{"compound": "Ir2RuCo", "space_group": "I4/mmm, no. 139", "method": "DFT-r2SCAN", "electrons per atom (filled shells, Co 3d)": 7.7, "band centre from the Fermi level (filled shells, Co 3d) [eV]": -2.56, "electrons per atom (filled shells, Ru 4d)": 7.2, "band centre from the Fermi level (filled shells, Ru 4d) [eV]": -3.20, "electrons per atom (filled shells, Ir 5d)": 7.9, "band centre from the Fermi level (filled shells, Ir 5d) [eV]": -3.69}
{"compound": "Ag5PSe6", "space_group": "C2/m, no. 12", "method": "DFT-r2SCAN", "electrons per atom (filled shells, Ag 4d)": 9.7, "band centre from the Fermi level (filled shells, Ag 4d) [eV]": -4.18, "electrons per atom (filled shells, P 3p)": 2.9, "electrons per atom (filled shells, Se 4p)": 4.6, "band centre from the Fermi level (filled shells, Se 4p) [eV]": -3.27}